Simulation summary

Formula  Space group  Case  Method  Percentage of total facet area from the {1 1 −11} form in the equilibrium morphology [%]
C8 Hf9 Hg5  C2/m  face: (1 1 -11)  r2SCAN  16